DFT results

RPBE gives 2H-CuAlO2 in P63/mmc a calculated direct band gap of 2.667 eV.

B3PW91 gives AlNbTe4 in I222, no. 23 (sheared by +4.5% between the [010] and [001] axes) a calculated direct band gap of 1.584 eV.

GW (G0W0@PBE) gives potassium niobate in Pm-3m, no. 221 ([111] axis strained uniaxially by -2.4%) a calculated direct band gap of 3.004 eV.

r²SCAN+D3(BJ) gives KBiO2 in R-3m (at 5 GPa) a calculated direct band gap of 2.071 eV.

HSE06 gives ScTaO4 in P21 a calculated direct band gap of 4.750 eV.

PBE gives a 2D slab of InGaSSe a calculated direct band gap of 1.528 eV.

SCAN gives K2VNbO6 in Fm-3m, no. 225 (fixed K2TaNbO6 cell) a calculated direct band gap of 0.666 eV.

PBE predicts that alpha-cesium lead bromide has a calculated direct band gap of 1.545 eV.

In experiments on unstrained MgSe (zinc blende, F-43m), the band gap is 4.05 eV (300 K). PBE gives magnesium selenide in P63mc, no. 186 (sheared by +3.6% between the [11-20] and [1-100] axes) a calculated direct band gap of 2.475 eV.

HSE06@PBE gives Mg5CdO6 in C2/m, no. 12 (ε_biax = +1.5% in the (001) plane) a calculated direct band gap of 4.386 eV.

PBE+D3(BJ) gives MoSeS in P-6m2 a calculated direct band gap of 1.435 eV.

B3LYP gives Sc2Ge2Te5 in P-3m1, no. 164 (ε_biax = -3% in the (0001) plane) a calculated direct band gap of 1.632 eV.

PBE gives Sc2InGaO6 in P-3m1 a calculated direct band gap of 2.373 eV.

HSE06 gives CuBiNCl in R3m, no. 160 a calculated direct band gap of 1.514 eV.

PBE predicts that Sn4Se5S3 in Cm, no. 8 has a calculated direct band gap of 0.415 eV.

LDA predicts that ZnInAlO4 in Imma, no. 74 ([010] axis strained uniaxially by -4.5%) has a calculated direct band gap of 2.318 eV.